Simulation summary

Task: estimate the SG4 result for a (110)-oriented surface of Mo1 Ta8 (space group I4/mmm, #139) (slab thickness = 13.9 Å) (remark: doubtful: it includes the strain energy of another functional's geometry).
Answer: surface energy 2.74 J/m2

Q: What does DFT-PBEsol give for a (100)-oriented surface of Ag1 Rh2 Zr2 (space group P4/mbm, #127) (slab thickness = 11.2 Å)?
A: The surface energy is 2.03 J/m2.

Q: What does DFT-r2SCAN give for a (100)-oriented surface of Cd1 Ge1 K2 O4 (space group I-4, #82) (slab thickness = 14.7 Å)?
A: The surface energy is 0.56 J/m2.

Q: What does GAM give for a (010)-oriented surface of Al4 As4 Ga1 P1 (space group Cm, #8) (slab thickness = 4.0 Å)?
A: The surface energy is 0.48 J/m2.

Task: estimate the DFT-PBEsol result for a (11-20)-oriented surface of Ni1 O6 Ru1 Sr1 (space group P312, #149) (slab thickness = 10.0 Å) (remark: doubtful).
Answer: surface energy 0.73 J/m2

Task: estimate the DFT-HSE06 result for the (010) surface of Pb3CdSeTe3 (space group Cm) (6.6 Å film).
Answer: surface energy 0.37 J/m2

Task: estimate the r²SCAN+SOC result for a (111)-oriented surface of niobium (space group Fd-3m, #227) (slab thickness = 11.0 Å).
Answer: surface energy 2.50 J/m2
In experiments on Nb (Im-3m), the mean surface energy is 2.1 J/m² (high temperature, near melting point).

Task: estimate the MACE-MPA-0 (machine-learned potential) result for the (10-11) surface of TaNiSi (space group R-3m) (6.6 Å film).
Answer: surface energy 2.00 J/m2

Q: What does DFT (LDA) give for a (101)-oriented surface of La4 Sc1 (space group I4/mmm, #139) (slab thickness = 7.2 Å) (remark: doubtful: it includes the strain energy of another functional's geometry)?
A: The surface energy is 1.05 J/m2.

Task: estimate the PET-MAD-S 1.6+D3(BJ) (machine-learned potential) result for a (100)-oriented surface of As1 Ba2 Bi1 Cd1 (space group Cmc21, #36) (slab thickness = 9.4 Å).
Answer: surface energy 0.78 J/m2

Task: estimate the DFT-HSE06 result for a (010)-oriented surface of Cu1 In1 Se3 Sr1 (space group P21/m, #11) (slab thickness = 6.1 Å).
Answer: surface energy 0.52 J/m2

Q: What does r²SCAN+rVV10+SOC give for a (001)-oriented surface of zinc diarsenide (space group P21/c, #14) (slab thickness = 3.9 Å) (remark: doubtful: it includes the strain energy of another functional's geometry)?
A: The surface energy is 0.64 J/m2.

Q: What does DFT-PBEsol give for a (010)-oriented surface of As3 Bi1 Se6 (space group P21/m, #11) (slab thickness = 7.7 Å)?
A: The surface energy is 0.31 J/m2.

Q: What does SevenNet-l3i5 (machine-learned potential) give for a (010)-oriented surface of Cl3 Cs1 Ga1 (space group P-1, #2) (slab thickness = 6.6 Å)?
A: The surface energy is 0.06 J/m2.

Task: estimate the DFT-PBEsol result for a (10-10)-oriented surface of Cu2 Ga1 Pt1 Sc4 (space group R-3m, #166) (slab thickness = 4.0 Å).
Answer: surface energy 1.60 J/m2

Q: What does SCAN+rVV10 give for a (100)-oriented surface of As2 P1 Pd8 (space group C2/m, #12) (slab thickness = 20.2 Å) (remark: doubtful: it includes the strain energy of another functional's geometry)?
A: The surface energy is 1.39 J/m2.